Computed values

Formula & Symmetry & Case & Method & Result \\
\hline
Na₂MoO₄ & Cmcm & - & DD-r²SCANH with spin-orbit coupling & DD-r2SCANH minimum direct gap minus fundamental gap 0.09 eV \\
InSn₂TaO₈ & C2/c & - & HSE06 & computed band gap 4.40 eV \\
La₂MgGe₂ & P4/mbm & - & r²SCAN & magnetic moment per atom 0.00 μB per atom \\
ZnGa2HfN4 & P3m1 & - & HSE06 & volume per atom 11.8 Å³/atom \\
Li3Ca3Cu2P2 & R3m & - & r²SCAN & volume per atom 19.5 Å³/atom \\
Ta₃Ru₂CuSn₃ & Cc & - & r²SCAN & magnetic moment per atom 0.00 μB per atom \\
NbO₂Br & P2₁/m & (001)-oriented surface & r²SCAN+rVV10 & IE (semilocal DFT) 7.42 eV; semilocal electron affinity χ = E_vac − E_C 5.42 eV \\
Y₂RhPt & Fm3̄m & (110)-oriented surface & r²SCAN & surface formation energy 1.18 J m-2 \\